Simulation summary

| compound | system | functional | remark | result |
|---|---|---|---|---|
| amorphous phase of In-Ga-Zn-O with 2:3:1 cation stoichiometry | O atom (of those within 4 Å) whose 1s level changes most at interstitial H (charge -1) | r2SCAN ΔSCF | not checked against measurements; a learned potential made the glass; without the cell's charged background, about 0.2 eV higher per unit of positive charge; some sites aren't minima in HSE06; some sites include a lasting rearrangement of the glass; most sites probably have a lower form | O 1s ⟨ΔEb⟩ over 32 sites (zero at the mean O binding energy of the film without defects) -0.33 eV; XPS binding-energy shift of O 1s from the oxygen average in the defect-free film (lowest value among 32 sites) -1.21 eV; XPS binding-energy shift of O 1s from the oxygen average in the defect-free film (highest value among 32 sites) 0.55 eV; O 1s XPS binding energy shift from the oxygen average of the defect-free film, mean of the 4 sites coordinated to 2 In and 1 Ga -0.44 eV; O 1s XPS binding energy shift from the oxygen average of the defect-free film, mean of the 3 sites coordinated to 3 In and 1 Ga -0.31 eV; O 1s XPS binding energy shift from the oxygen average of the defect-free film, mean of the 11 sites coordinated to 1 In and 2 Ga -0.30 eV |
| amorphous Al2O3 on amorphous In3GaZn2O8 | O atom (bonded to 1 H at 0.99 Å, 1 Zn at 2.00 Å and 2 In at 2.17 to 2.18 Å; bonded to the added H; 7.3 Å into the amorphous In3GaZn2O8 from the interface) at interstitial H (charge +1; 6.8 Å into the amorphous In3GaZn2O8 from the interface) in a stack | HSE06 ΔSCF | atoms' shifts narrowly missed their lab check; one small model of the interface | O 1s BE shift (reference: mean peak position inside the amorphous In3GaZn2O8, defect absent) 1.48 eV |
| amorphous InGaZnO4 surface with OH at an areal density of 6.9 nm⁻² | O atom (in C5H8InO3; bonded to C and In; one of 2 alike) of the adsorbed product of the step O-In(acac)2* + H2O → O-In(OH)(acac)* + Hacac (earlier: In(acac)3 binds at O-H and loses acac as Hacac), surface coverage 0.86 nm⁻² | HSE06 ΔSCF on r2SCAN+rVV10 geometries | its lab check passed, but had no case like this; one small patch, and a learned potential made the glass; the surface is metastable, as it has a lower form; the product may have lower forms | O 1s relative binding energy (substrate line set to zero) 1.67 eV |
| amorphous phase of In-Ga-Zn-O with 10:1:1 cation stoichiometry | O atom (neighbours Ga at 1.92 Å (which has 3 O), In at 2.10 Å (6 O), In at 2.12 Å (6 O); 3.14 Å from the defect) at an O vacancy with one H 3.3 Å away (charge -1; as H on metal; the missing O was bonded to 2 Ga and 1 Zn; the metals nearest to the vacant site are Ga at 1.6 Å, In at 2.0 Å, Ga at 2.2 Å, Zn at 3.3 Å and In at 3.7 Å) | LAK ΔSCF on r2SCAN geometries | not checked against measurements; a learned potential made the glass; it may ionize in a larger cell; metals trap two of the electrons, and in HSE06 such forms are almost never as stable as charge +1; includes a lasting rearrangement of the glass; without the cell's charged background, about 0.2 eV higher per unit of positive charge | O 1s core-level shift (CLS) from the mean O binding energy in the pristine film -0.40 eV |
| α-quartz SiO2(0001) with a geminal silanol density of 9.7 nm⁻² | O atom (in a molecule with no bond to the surface; bonded to H and C; accepting an H bond from O, donating an H bond to O) of intact adsorbed iPrOH, surface coverage 0.70 nm⁻² | PBEsol ΔSCF on r2SCAN+rVV10 geometries | not checked against measurements | O 1s BE shift vs. O bound to H and C in IPA vapor -0.31 eV |
| am-Ga2O3 | O atom (neighbours Ga at 1.77 Å (which has 4 O), Ga at 1.90 Å (5 O), Ga at 1.97 Å (6 O); 2.58 Å from the defect) at interstitial H (charge -1; as H on metal; nearest metals Ga at 1.6 Å, Ga at 2.0 Å, Ga at 3.1 Å, Ga at 3.6 Å and Ga at 3.6 Å) | LAK ΔSCF on r2SCAN geometries | not checked against measurements; a learned potential made the glass; usually not the lowest form at this charge; without the cell's charged background, about 0.2 eV higher per unit of positive charge | O 1s core-level shift (CLS) from the mean O binding energy in the pristine film -0.57 eV |
| a-Al2O3/a-InGa3Zn2O8 stack | O atom (bonded to 3 Ga at 1.96 to 2.02 Å and 1 In at 2.24 Å; 3.0 Å from the defect's centre; 6.3 Å into the amorphous InGa3Zn2O8 from the other interface) at interstitial O (charge -2; 6.5 Å into the amorphous InGa3Zn2O8 from the interface) in a stack | r2SCAN ΔSCF on HSE06 geometries | atoms' shifts narrowly missed their lab check; one small model of the interface; includes a wider rearrangement of the stack; atoms move off their sites | O 1s core-level shift (CLS) referenced to the same atom in the defect-free cell -1.08 eV |
| amorphous indium zinc oxide with an atomic In:Zn ratio of 2:1 | O atom (neighbours In at 2.11 Å (which has 6 O), In at 2.11 Å (4 O), In at 2.12 Å (5 O), In at 2.44 Å (6 O); 2.63 Å from the defect) at interstitial H (charge -1; as H on metal; nearest metals In at 1.8 Å, In at 1.9 Å, In at 3.0 Å, In at 3.4 Å and Zn at 3.7 Å) | LAK ΔSCF on r2SCAN geometries | not checked against measurements; a learned potential made the glass; usually not the lowest form at this charge; includes a lasting rearrangement of the glass; without the cell's charged background, about 0.2 eV higher per unit of positive charge | O 1s core-level shift (CLS) from the mean O binding energy in the pristine film 0.12 eV |
| amorphous indium zinc oxide with an atomic In:Zn ratio of 1:1 | O atom (of a hydroxyl; neighbours Zn at 2.00 Å (which has 4 O), In at 2.20 Å (5 O), In at 2.22 Å (5 O); H at 1.009 Å; 1.01 Å from the defect) at an O vacancy holding two H (charge +2; as one H on metal and a hydroxyl; the missing O was bonded to 2 In and 2 Zn; nearest metals Zn at 1.9 Å, In at 2.1 Å, Zn at 2.6 Å, In at 3.0 Å and In at 3.6 Å) | LAK ΔSCF on r2SCAN geometries | a learned potential made the glass; without the cell's charged background, about 0.2 eV higher per unit of positive charge | O 1s core-level shift (CLS) from the mean O binding energy in the pristine film 1.75 eV |
| hydroxylated hexagonal La2O3(0001) with a surface OH concentration of 10.0 × 10¹⁴ cm⁻² | O atom (in CHO2; bonded to C, and to La of the surface; accepting 3 H bonds from O) of reacted HCOOH (split into CHO2 (on La) and H (on O)), surface coverage 0.83 nm⁻² | PBEsol ΔSCF on r2SCAN+rVV10 geometries | its lab check passed, but had no case like this; one of several forms of this termination; the surface is metastable, as it has a lower form; the substrate's O line converged slowly; other products may be lower; a little less sure, as it converged slowly | O 1s relative binding energy (substrate line set to zero) 2.95 eV |
| a-La2O3/a-HfO2 stack | O atom (bonded to 4 La at 2.25 to 3.14 Å; 6.3 Å from the defect's centre; 4.9 Å into the amorphous La2O3 from the other interface) at an O vacancy (charge +1; spin moment 1 μB; 3.5 Å into the amorphous La2O3 from the interface) in a stack | PBEsol ΔSCF on HSE06 geometries | atoms' shifts narrowly missed their lab check; one small model of the interface; the mean of any spin-split line | O 1s core-level shift (CLS) referenced to the same atom in the defect-free cell 0.07 eV |
| amorphous phase of In-Ga-Zn-O with 3:1:1 cation stoichiometry | O atom (neighbours Zn at 1.89 Å (which has 4 O), In at 2.19 Å (6 O), In at 2.21 Å (5 O), In at 2.27 Å (5 O); 3.0 Å from the defect) at an O vacancy (charge 0; the missing O was bonded to 3 In and 1 Zn; nearest metals In at 2.0 Å, In at 2.1 Å, Zn at 2.5 Å, In at 2.7 Å and Zn at 2.9 Å) | r2SCAN ΔSCF | not checked against measurements; a learned potential made the glass; it may ionize in a larger cell | O 1s core-level shift (CLS) from the mean O binding energy in the pristine film -0.25 eV |
| amorphous phase of In-Ga-Zn-O with 1:3:6 cation stoichiometry | O atom (of a hydroxyl; neighbours Zn at 1.95 Å (which has 3 O), Zn at 2.00 Å (4 O), Zn at 2.22 Å (5 O); H at 0.976 Å; 0.98 Å from the defect) at interstitial H (charge -1; as a hydroxyl; nearest metals Zn at 2.4 Å, Ga at 2.4 Å, Zn at 2.5 Å, Zn at 2.6 Å and Ga at 2.6 Å) | LAK ΔSCF on r2SCAN geometries | a learned potential made the glass; metals trap two of the electrons, and in HSE06 such forms are almost never as stable as charge +1; includes a lasting rearrangement of the glass; without the cell's charged background, about 0.2 eV higher per unit of positive charge | O 1s core-level shift (CLS) from the mean O binding energy in the pristine film 0.67 eV |
| amorphous gallium zinc oxide with an atomic Ga:Zn ratio of 1:1 | O atom (neighbours Ga at 1.86 Å (which has 5 O), Ga at 1.88 Å (5 O), Zn at 1.94 Å (4 O), Zn at 2.45 Å (4 O); 2.51 Å from the defect) at interstitial H (charge -1; as H on metal; nearest metals Zn at 1.7 Å, Ga at 1.8 Å, Zn at 3.1 Å, Zn at 3.2 Å and Ga at 3.2 Å) | HSE06 ΔSCF on r2SCAN geometries | not checked against measurements; a learned potential made the glass; usually not the lowest form at this charge; without the cell's charged background, about 0.2 eV higher per unit of positive charge | O 1s core-level shift (CLS) from the mean O binding energy in the pristine film -0.84 eV |
| amorphous indium zinc oxide with an atomic In:Zn ratio of 1:2 | O atom (neighbours Zn at 1.86 Å (which has 4 O), Zn at 1.98 Å (3 O), In at 2.07 Å (5 O); 2.67 Å from the defect) at interstitial H (charge -1; as H on metal; nearest metals Zn at 1.6 Å, In at 2.2 Å, Zn at 2.4 Å, Zn at 3.1 Å and In at 3.3 Å) | LAK ΔSCF on r2SCAN geometries | not checked against measurements; a learned potential made the glass; usually not the lowest form at this charge; without the cell's charged background, about 0.2 eV higher per unit of positive charge | O 1s core-level shift (CLS) from the mean O binding energy in the pristine film -0.54 eV |
| amorphous HfO2 on single-layer WSe2 | O atom (bonded to 3 Hf at 2.07 to 2.19 Å; 4.1 Å from the defect's centre; 3.0 Å into the amorphous HfO2 from the interface) at an O vacancy (charge +2; 1.5 Å into the amorphous HfO2 from the interface) in a stack | HSE06 ΔSCF on HSE06+D3(BJ) geometries | atoms' shifts narrowly missed their lab check; one small model of the interface; includes a wider rearrangement of the stack | O 1s core-level shift (CLS) referenced to the same atom in the defect-free cell 0.75 eV |
| ZrO2/SiO2 (IL)/Si(001) | O atom (bonded to 2 Si at 1.63 to 1.64 Å with an angle of 166°; 2.8 Å from the defect's centre; 2.8 Å into the amorphous SiO2 from the Si/SiO2 interface at the channel's upper face) at interstitial H (charge 0; spin moment 1 μB; 1.3 Å into the amorphous SiO2 from the Si/SiO2 interface at the channel's upper face) in a stack | r2SCAN ΔSCF on HSE06 geometries | atoms' shifts narrowly missed their lab check; one small model of the interface; the mean of any spin-split line | O 1s core-level shift (CLS) referenced to the same atom in the defect-free cell -0.04 eV |
| amorphous Ga-Zn oxide (Ga:Zn = 2:1) | O atom (neighbours Ga at 1.80 Å (which has 4 O), Ga at 1.91 Å (5 O), Ga at 1.96 Å (4 O); 2.47 Å from the defect) at an O vacancy holding two H (charge 0; as two H on metals; the missing O was bonded to 2 Ga and 1 Zn; nearest metals Ga at 1.7 Å, Zn at 1.8 Å, Ga at 2.1 Å, Ga at 3.0 Å and Ga at 3.3 Å) | LAK ΔSCF on r2SCAN geometries | not checked against measurements; a learned potential made the glass | O 1s core-level shift (CLS) from the mean O binding energy in the pristine film -0.16 eV |
| amorphous indium gallium oxide with an atomic In:Ga ratio of 1:1 | O atom (neighbours Ga at 1.93 Å (which has 3 O), Ga at 1.93 Å (6 O), In at 2.19 Å (6 O); 3.29 Å from the defect) at an O vacancy with one H 3.2 Å away (charge -1; as H on metal; the missing O was bonded to 3 In and 1 Ga; the metals nearest to the vacant site are Ga at 1.7 Å, In at 1.8 Å, In at 2.5 Å, Ga at 3.6 Å and Ga at 3.7 Å) | HSE06 ΔSCF on r2SCAN geometries | not checked against measurements; a learned potential made the glass; metals trap two of the electrons, and in HSE06 such forms are almost never as stable as charge +1; without the cell's charged background, about 0.2 eV higher per unit of positive charge | O 1s core-level shift (CLS) from the mean O binding energy in the pristine film -0.69 eV |
| SiO2 on Si0.5Ge0.5(001) biaxially strained to the Si lattice constant | O atom (bonded to 2 Si at 1.63 to 1.65 Å with an angle of 132°; 3.3 Å from the defect's centre; 1.8 Å into the amorphous SiO2 from the interface) at an O vacancy (charge 0; 0.4 Å into the Si0.5Ge0.5 from the interface) in a stack | r2SCAN ΔSCF on HSE06 geometries | atoms' shifts narrowly missed their lab check; one small model of the interface; the alloy is an ordered stand-in | O 1s core-level shift (CLS) referenced to the same atom in the defect-free cell 0.03 eV |
| bare (100) face of TiN | O atom (bonded to C and Si) of intact adsorbed Si(OEt)4, surface coverage 0.86 nm⁻² | RPBE ΔSCF on r2SCAN+rVV10 geometries | not checked against measurements; the hole is probably overscreened in this small cell | core-level O 1s binding-energy shift (relative to O bonded to C and Si in gaseous Si(OEt)4, after adding the adsorbate-free surface's work function) -1.82 eV |
| amorphous phase of In-Ga-Zn-O with 3:2:1 cation stoichiometry | O atom (of a hydroxyl; neighbours Ga at 1.97 Å (which has 5 O), In at 2.22 Å (6 O), In at 2.47 Å (6 O); H at 0.975 Å; 0.97 Å from the defect) at interstitial H (charge +1; as a hydroxyl; nearest metals Ga at 2.4 Å, In at 2.6 Å, Ga at 2.7 Å, Ga at 2.7 Å and In at 3.2 Å) | r2SCAN ΔSCF | a learned potential made the glass; without the cell's charged background, about 0.2 eV higher per unit of positive charge | O 1s core-level shift (CLS) from the mean O binding energy in the pristine film 1.50 eV |
| amorphous gallium zinc oxide with an atomic Ga:Zn ratio of 5:1 | O atom (neighbours Ga at 1.80 Å (which has 4 O), Ga at 1.92 Å (6 O), Zn at 1.95 Å (4 O)), defect-free, melt-quenched sample 7 | LAK ΔSCF on r2SCAN geometries | not checked against measurements; a learned potential made the glass | O 1s core-level shift (CLS) from the mean O binding energy in the pristine film -0.35 eV |
| HfO2/SiO2/Si0.75Ge0.25(001) (channel strained to Si) | O atom (bonded to 2 Si at 1.62 Å with an angle of 148°; 3.3 Å from the defect's centre; 2.5 Å into the amorphous SiO2 from the Si0.75Ge0.25/SiO2 interface at the channel's upper face) at a Si dangling bond (backed by one Ge, one O and one Si) with added NH2 (charge 0; 0.3 Å into the amorphous SiO2 from the Si0.75Ge0.25/SiO2 interface at the channel's upper face) in a stack | PBEsol ΔSCF on HSE06 geometries | atoms' shifts narrowly missed their lab check; one small model of the interface; the alloy is an ordered stand-in | ΔEB(O 1s) relative to the average inside the defect-free amorphous SiO2 on the upper channel surface 0.11 eV; initial-state part of the O 1s CLS referenced to the defect-free amorphous SiO2 mean line on the channel's upper face 0.14 eV; final-state effect on the O 1s core-level shift relative to the mean O 1s line of pristine amorphous SiO2 on the channel's upper face -0.03 eV |